First-principles data

LDA gives tetragonal Pt1 Ru1 W2 (space group I4/mmm) (remark: doubtful: it includes the strain energy of another functional's geometry) an E_f of -0.18 eV atom⁻¹.
HSE06 predicts that ScAuAg (space group P4/mmm) (remark: doubtful: it includes the strain energy of another functional's geometry) has an E_f of -0.61 eV atom⁻¹.
r2SCAN+SOC gives monoclinic Au3 Cu3 Zn5 (space group Cm) (remark: doubtful: it includes the strain energy of another functional's geometry) an E_f of -0.17 eV atom⁻¹.
HSE06 predicts that a (0001)-oriented rhombohedral Al4 Ir2 Mn1 surface (space group R-3m) (13.4 Å film) has a DOS within ~0.2 eV of EF of 0.307 states/eV per atom, a spin polarization P close to the Fermi level of -44.95 % and a highest spin magnetic moment among all atomic sites of 3.930 μB.
PBEsol predicts that Se substituting for Al in delafossite CuAlO2 (space group R-3m) (1 in 7) has a M_tot per cell of 1 μB and a highest spin magnetic moment among all atomic sites of 0.348 μB.
GAM predicts that the (110) surface of NiAsO4 (space group I41md) (13.2 Å film) has a magnetic moment per atom of 0.17 μB/atom.
SOGGA gives rhombohedral Ba6 Ni5 O15 (space group R32) a highest spin magnetic moment among all atomic sites of 1.486 μB.
PET-MAD-S 1.6 (machine-learned potential) predicts that orthorhombic S1 Sn2 Te1 (space group Pmc21) has an atomic volume of 29.9 Å^3/atom.
BEEF-vdW predicts that Se substituting for Cl (1-fold site) in K4Ru2OCl10 (space group I4/mmm) (1 in 20) (remark: doubtful) has a calculated widest DOS gap near the Fermi level EF of 0.206 eV.
LDA predicts that In substituting for Al (10-fold site) in NiAl2 (space group I4/mmm) (1 in 20) (remark: doubtful: it includes the strain energy of another functional's geometry) has a ΔE_sub of 0.66 eV.
PBEsol predicts that a neutral indium vacancy defect (Vac_In) (site 1 of 4) in trigonal Al1 Ga1 In4 Sb6 (space group P3m1) (36-atom cell, from the pure elements) (remark: doubtful) has a defect formation energy of 2.00 eV.
LDA gives a (100)-cut slab of B2 C2 Sr1 (about 8 Å thick ({110} on the underlying tetragonal axes), with Ga for the outermost B) a calculated band gap of 0.00 eV.
PBEsol predicts that Sb substituting for Si (site 1 of 2) in LaYSiO5 (space group Pc) (1 in 4) has a ΔE_sub of 6.68 eV.
r2SCAN predicts that a (100)-oriented monoclinic C1 Si7 surface (space group C2/m) (3.7 Å film) has a work function φ of 4.81 eV.
WC predicts that a (001)-oriented arsenopyrite-type FeAsTe surface (11.2 Å film) (remark: doubtful: it includes the strain energy of another functional's geometry) has a γ_surf of 1.17 J m-2.
r2SCAN predicts that a (010)-oriented orthorhombic Hf2 N5 Nb1 Zr2 surface (space group Imm2) (4.5 Å film) has a DOS within ~0.2 eV of EF of 0.510 states/eV per atom.